First-principles data

Crystal	System	Method	Remark	Result
Si(001)-(2×1) with spectator H adatoms and a single Ge atom in the closest equivalent top-layer site without a direct bond to the reaction site	reaction Cl* + H* → HCl(g) (recombinative desorption) at neighbouring atoms of two dimers in one row (Si-Cl and Si-H), A = 2.36 nm² per surface cell	transition-state theory on HSE06-D3(BJ)//r2SCAN+rVV10 with a ωB97M-V cluster correction	r2SCAN+rVV10 missed its lab check on barriers; a lower path may exist; the saddle may be that of another motion	log10 of the rate constant in s⁻¹ at 400 °C -9.5; log10 of the rate constant in s⁻¹ at 600 °C -3.9; log10 of the rate constant in s⁻¹ at 800 °C -0.4; log10 of the rate constant in s⁻¹ at 1000 °C 2.0
α-cristobalite SiO$_{2}$(101) surface with a single-silanol density of 4.9 nm⁻²	reaction O-MoOCl3* + H2O → O-MoCl3(OH)2* (addition across a double bond; following O-H* + MoOCl4 → O-MoOCl3* + HCl; the grafted Mo is bonded to one O of the surface), A = 1.63 nm² per surface cell	transition-state theory on r2SCAN+rVV10	not checked against measurements; a higher saddle may lie on the way	base-10 logarithm of the rate constant (s⁻¹) at 400 °C, with the adsorbed state as the initial state 0.8
H-passivated Si(001)-(2×1) with rebonded SB step edges	reaction Si2H6(g) + H* → SiH3* + SiH4(g) (exchange with a surface group; the molecule's Si atom gives one of its own H atoms to the leaving group, and takes the surface's) at a surface Si atom that is rebonded to a step, A = 4.73 nm² per surface cell	transition-state theory on rev-vdW-DF2//r2SCAN+rVV10	not checked against measurements	base-10 logarithm of the rate constant (s⁻¹) at 800 °C, with the adsorbed state as the initial state 4.8; base-10 logarithm of the rate constant (s⁻¹) at 1000 °C, with the adsorbed state as the initial state 6.0